First-principles data

## wurtzite GaN (P63mc), Al on Ga's site next to F on N's site, charge +1, spin 1/2, about Cs symmetry, nucleus: Ga with 3 N at 1.94 Å, with the most spin
PBEsol on HSE06 geometries results
remark: this charge is never the stable one
C$_{Q}$(⁶⁹Ga): 41.9 MHz
Voronoi atomic spin population ρ: 0.282 electrons